DFT results

TiAuGa in F-43m by r²SCAN (remark: signs depend on the cell's orientation) => piezoelectric charge constant (d14) 4.1 pC/N
CuInTeS in Cc by r²SCAN+rVV10 and r²SCAN (remark: signs depend on the cell's orientation) => piezoelectric charge constant (d31) 2.3 pC/N, piezoelectric charge constant (d32) -2.6 pC/N, piezoelectric charge constant (d33) 0.3 pC/N, piezoelectric charge constant (d35) -0.4 pC/N